First-principles data

At the PBEsol level, the band of the O-H stretch of hydrogen-bonded OH bonded to Ge (the higher in wavenumber of 2 such; one mode per cell) at the reacting site before the step Ge-O-H* + HfCl4 → Ge-O-HfCl3* + HCl (earlier: GeCl4 binds at O-H and loses Cl as HCl, then H2O replaces the grafted group's Cl with OH, releasing HCl (three times)) on Q³ α-cristobalite SiO<sub>2</sub>(101) surface (4.9 SiOH nm⁻²) (in-plane cell area of 1.6 nm²) shows a bond length averaged over the stretching bonds of 0.996 Å.